## Al4B6O15 (R3), temperature: 300
r²SCAN results
lattice thermal conductivity along c at 300 K by the Boltzmann equation in r2SCAN: 24.46 W/(m K)
ratio of the lattice thermal conductivity to the linear expansion at 300 K in r2SCAN: 3.81 MW/m

## LiMg6AlO8 (Fm-3m)
r2SCAN+rVV10 results
energy of formation: -3.02 eV/atom

## phenakite (beryllium orthosilicate), temperature: 300, grain: 20
r²SCAN results
lattice thermal conductivity along c at 300 K by the Boltzmann equation in r2SCAN: 85.05 W/(m K)

## NaPbLaTe3 (Imm2)
r2SCAN+rVV10 results
density: 6.08 g/cm³
energy above competing phases: 12 meV/atom
cohesive energy: 3.91 eV/atom

## Mn3Al2Si4 (I4/mmm), double counting: fixed, bands: r2scan, kelvin: 600
r2SCAN+DMFT at 600 K with a fixed double counting results
resistivity's change with a tenth of the assumed scattering rate: 33 %
paramagnet's electronic thermal conductivity at 600 K by DMFT: 3.1 W/(m K)

## Ca2Sc3N4 (R-3m)
r²SCAN results
energy of formation: -1.68 eV/atom

## TiTa4B10 (C2/m)
r²SCAN results
energy of formation: -0.80 eV/atom

## SrBiHfO4 (I4mm)
r²SCAN results
energy of formation: -2.65 eV/atom